Calculated properties

- TaSn2Sb3O12 in P1, No. 1: DFT-r2SCAN Ta–neighbour distance averaged over the 6 closest atoms 2.016 Å
- lutetium tantalum selenide (LuTaSe4) in C2/c, No. 15: DFT-r2SCAN Ta–neighbour distance averaged over the 6 closest atoms 2.589 Å